DFT results

SiCl3N(C(CH3)(NCH3))(CH3)(a) fragmentation to SiCl2N(C(CH3)(NCH3))(CH3)(a) + Cl(a) on (111)-oriented NiSi2 with a terminating layer of Si; RPBE//rev-vdW-DF2 (remark: the saddle is mainly another motion than the bond's breaking); ETS relative to the gas-phase reactant 1.36 eV
amorphous InGaZnO4, O atom (bonded to 4 Zn; 2.98 Å from the defect) at an O vacancy holding one H (charge +1; as H on metal; the missing O was bonded to 3 In and 1 Zn; nearest metals In at 2.1 Å, In at 2.3 Å, In at 2.4 Å, Zn at 2.4 Å and Zn at 3.0 Å); r²SCAN (remark: not checked against measurements; a learned potential made the glass; without the cell's charged background, about 0.2 eV higher per unit of positive charge; with the core hole its sign may differ); ΔEB(O 1s, initial state) with respect to the pristine-film O average 0.34 eV; O 1s binding energy shift without final-state effects, relative to the same atom in the absence of the defect 0.34 eV
quartz (O2Si) [P3_221], defect pair of interstitial F and a N-for-O substitution, charge +1, spin 1/2, about C1 symmetry, nucleus: N with 1 F at 1.33 Å and 2 Si at 1.84 to 1.85 Å, part of the defect and with the most spin; r2SCAN on HSE06 geometries (remark: the sign means little, as η is near 1); ¹⁴N nuclear quadrupole coupling constant 6.27 MHz
a-TiO2 substrate with 4.1 OH per nm² after the Ru(DMBD)(CO)3 precursor has reacted to give surface-bound Ru(DMBD)(CO)2 and free CO, reaction Ru(dmbd)(CO)2* + H2 → RuH(CO)2(dmbd·H)* (and then RuC8H12O2 leaves to the gas), surface cell area 1.46 nm², p = 10 Pa; transition-state theory on r2SCAN+rVV10 (remark: not checked against measurements; a lower path may exist; an upper limit; one patch of a glass that a learned potential made; the saddle may be that of another motion); log₁₀ of the net reaction rate per surface site (s⁻¹) at 150 °C, side reactions ignored -3.5; log₁₀ of the net reaction rate per surface site (s⁻¹) at 250 °C, side reactions ignored -1.8; log₁₀ of the net reaction rate per surface site (s⁻¹) at 350 °C, side reactions ignored -0.6; log₁₀ of the net reaction rate per surface site (s⁻¹) at 450 °C, side reactions ignored 0.3
the reaction CH2CHCHCH2* + O* → CH2CHCHCH* + OH* on Ru(10-11); optB88-vdW//rev-vdW-DF2 (remark: not checked against measurements); energy change of the surface reaction, each species adsorbed on its own 0.27 eV
clean Si(001)-(2×1), reaction SiHCl(g) → SiHCl* (addition to dangling bonds; the Si atom bridges the two sites) at the two atoms of one dimer (bare Si and bare Si), periodic surface cell, 2.36 nm²; RPBE//r2SCAN+rVV10 (remark: not checked against measurements); energy of the product relative to the separated reactants -2.38 eV
GaN (gallium nitride), defect pair of a native N interstitial and a native N interstitial, charge +2, Cs symmetry, local vibrational mode: the 2nd highest of 8 found about its light atoms, shared by the defect's N and N; r²SCAN (remark: the defect has a further local mode, which wasn't calculated); change in harmonic vibrational wavenumber upon ¹⁵N labeling of both ¹⁴N atoms in the defect -36.2 1/cm; ¹⁴N → ¹⁵N isotope shift of the harmonic frequency for an N atom 1.34 Å from the defect N atom -6.5 1/cm
reaction Ir(MeCp)(cod)(g) + 28 HCOOH(g) → Ir(s) + 42 CO(g) + 47/2 H2(g) + 14 H2O(g), cod: 1,5-cyclooctadiene; CCSD(T) with measured sublimation enthalpies; heat of reaction at 298 K (ΔH) 23.69 eV
HF-adsorbed β-Si3N4(10-10) (0.8 molecules/nm², initially bare), reaction HF(g) → HF(surface, split or whole), 1.32 nm^2 surface supercell; HSE06//r2SCAN+rVV10 (remark: not checked against measurements; a rebuilt layer, which a real surface needn't reach); mean energy change of the reaction on going from zero to this coverage -4.63 eV
non-crystalline Ta2O5 with 4.7 surface OH groups per square nanometer, bis(ethylcyclopentadienyl)ruthenium adsorbed on a full inhibitor layer of aniline (bound by aniline + OH* → C6H6N* + H2O; 3.9 per nm²), less one molecule per cell,, surface cell area 1.27 nm², p = 10 Pa; transition-state theory on HSE06-D3(BJ)//r2SCAN+rVV10 (remark: not checked against measurements; crowded by its periodic images; one patch of a glass that a learned potential made; the slab has a lower form; with estimated vibrations); log10 θeq of the intact molecule at 250 °C, neglecting reactions -7.5
amorphous In3GaZn2O8 with an amorphous Al2O3 overlayer, O vacancy with added 2 H (charge +4; 2.0 Å into the amorphous In3GaZn2O8 from the interface; nearest its centre are H at 1.1 Å, O at 1.1 Å and H at 1.3 Å) in a stack; PBEsol on HSE06 geometries (remark: atoms' shifts narrowly missed their lab check; one small model of the interface; includes a wider rearrangement of the stack; the passivant doesn't stay bonded at the defect); defect-induced Zn 2p core-level binding-energy shift without final-state effects, for an individual atom 4.7 Å from the defect centre 0.98 eV
Cl-covered Si0.5Ge0.5(100)-(2×1) in which both atoms of every dimer carry one Cl each, reaction Cl* + SiHCl3 → H* + SiCl4, simulation cell cross-section 1.22 nm²; r2SCAN+rVV10 (remark: not checked against measurements; one random arrangement of the alloy); ΔE, separated reactants → adsorbed products -0.54 eV; overall reaction energy, separated reactants to separated products -0.21 eV; gaseous product desorption energy 0.33 eV
one He atom on free-standing graphene with a six-atom hole (one ring) whose 6 rim atoms each carry one H; HSE06-D3(BJ) on r2SCAN+rVV10 geometries (remark: r2SCAN+rVV10 missed its lab check on the few such cases measured; partly strain, at r2SCAN+rVV10's lattice constant); potential energy at the permeation saddle point relative to infinite gas–sheet separation 0.42 eV; activation energy for permeation from the physisorbed state 0.44 eV
reaction of adsorbed SiF with adsorbed H to form adsorbed HF and adsorbed Si on Si-terminated IrSi(011) (indexed with b < a < c); harmonic transition-state theory on optB88-vdW//rev-vdW-DF2 (remark: the same calculation in rev-vdW-DF2 missed its lab check on barriers); 200 °C forward rate constant per site at unit coverages, log10(k/s⁻¹) -4.9; 300 °C forward rate constant per site at unit coverages, log10(k/s⁻¹) -1.8; 400 °C forward rate constant per site at unit coverages, log10(k/s⁻¹) 0.4; log10 of the reverse reaction rate per site in s⁻¹ at unit coverages and 300 °C 9.9
gaseous WO2F2, name: difluorodioxotungsten; binary-encounter-Bethe (BEB) theory on Hartree-Fock orbitals with an ωB97M-V threshold (remark: not checked against measurements; Hartree-Fock's electronic state may differ from DFT's); total electron ionization (EI) cross-section maximum 7.63 Å²; electron energy at the ionization cross section maximum 112 eV
the gas-phase dissociative electron attachment e⁻ + CH3F → CH3⁻ + F; B2GP-PLYP-D3(BJ)//ωB97X-D3(BJ) (remark: not checked against measurements); thermochemical reaction threshold ΔE(0 K) 4.66 eV
TaN (tantalum nitride) [P-6m2], structure type: WC; RPBE; a-axis lattice constant 2.964 Å; c-axis lattice parameter 2.913 Å
SnO2 (P42/mnm) with F on 3.12% of the O sites (1.7×10²¹ cm⁻³), periodic array of neutral dopants, at the undoped r2SCAN lattice, no spin-orbit coupling; LAK on r2SCAN geometries (remark: the same calculation in HSE06 missed its lab check); conductivity effective mass along c (pristine host, rigid-band model, same electron density) 0.397 mₑ; conductivity effective mass perpendicular to c (pristine host, rigid-band model, same electron density) 0.489 mₑ
undercoordinated Si atom with three Si neighbours near the interface of a Hf0.5Zr0.5O2/SiO2 stack on Si(001), at a depth of 0.7 Å in Si, measured from interface 4 between its lower (001) face and SiO2; TASK (remark: one site in one model; one charge is only metastable; the same calculation in HSE06 failed its lab check); thermodynamic charge-state transition energy (+1/0) from the top of the silicon valence band -0.33 eV
wurtzite AlN with La on 8.33% of the cation sites, (0001) film at -1% biaxial strain, one quasi-random Al44La4N48 cell, lowest unconstrained path found for polarization reversal in 48 formula units; r2SCAN+rVV10 (remark: not checked against measurements); energy barrier for polarization reversal 54.5 meV per formula unit
gas-phase dissociative ionization e⁻ + MoCp(NH2)2 → Mo(NH2)2 + Cp⁺ + 2 e⁻; r2SCAN-D4//ωB97X-D3(BJ) (remark: not checked against measurements; a ground state's spin is unsure); thermochemical reaction threshold ΔE(0 K) 11.44 eV
reaction Al(CH3)(Cp)* → Al(Cp)* + CH3* on Al-terminated RuAl(100); optB88-vdW//rev-vdW-DF2 (remark: this method puts whole depositions too far uphill); energy change of the surface reaction, each species adsorbed on its own 0.41 eV
amorphous multicomponent oxide with In, Ga and Zn cations in a mole ratio of 3:1:1, O atom (bonded to 1 In, 1 Ga and 2 Zn; 3.08 Å from the defect) at interstitial H (charge -1; as a hydroxyl; nearest metals Zn at 2.3 Å, Zn at 2.5 Å, In at 2.5 Å, In at 2.8 Å and Ga at 3.0 Å); r²SCAN (remark: such values missed their lab check; a learned potential made the glass; metals trap two of the electrons, and in HSE06 such forms are almost never as stable as charge +1; includes a lasting rearrangement of the glass); ¹⁷O NMR quadrupolar coupling parameter C_Q -1.68 MHz; asymmetry ηQ of the quadrupole coupling tensor 0.62
thermal NiSi ALD with the precursor [Ni(acac)2] pulsed before the co-reactant SiH2Cl2 on the mixed Ni–Si termination of NiSi(111), doses: 10 Pa for 2 s then 100 Pa for 10 s, with 5 s purges, acac: acetylacetonate; a mean-field microkinetic model on r2SCAN+rVV10//rev-vdW-DF2 (worse than guessing on published processes) (remark: this model missed its lab check; growth from the precursor alone may be false; the model has no sink for the precursor's carbon, so any that stays limits growth; some by-products' volatility is assumed; saturation is unsure, as dense layers rebuild the surface; no growth of NiSi, with solid C favoured; that may be false, as this functional puts deposition too far uphill); net Ni deposition per ALD cycle at 200 °C 0.00 atoms/nm²; net Si deposition per ALD cycle at 200 °C 0.00 atoms/nm²; net Ni deposition per ALD cycle at 300 °C 0.00 atoms/nm²; net Si deposition per ALD cycle at 300 °C 0.00 atoms/nm²